Zr3Ge3N8 (P-6) by PET-OMAD-S+D3(BJ) (machine-learned potential) => min. optical phonon freq. at Γ (imag. as negative) -161.1 cm^-1
Bi2Sb4Se3Te6, sheet, +4% biaxial strain in its plane by HSE => calculated minimum direct band gap 0.868 eV
Au2Br5Cs2I (Fmm2) by PBE+D3 => atomic volume 36 A^3/atom
Ni3 P8 Ti4 (P$\bar{4}$m2) by GGA-PBE => atomic volume 14 A^3/atom
Bi1 Sb1 Se2 Te1, 2D sheet, under an in-plane biaxial strain of +0.75% by GGA-PBEsol => ionisation energy 5.7 eV
BSb, sheet by PW91 => calculated bandgap energy 0.3 eV
Co3 Ni3 S4 Sn4 (Cm), -0.8% equibiaxial strain in (001) by GGA-PBEsol => atomic volume 15 A^3/atom
C1 Ga1 Sc3 (Pm$\bar{3}$m) by GGA-PBEsol (remark: without LO-TO splitting) => highest Γ-point phonon frequency 490 cm^-1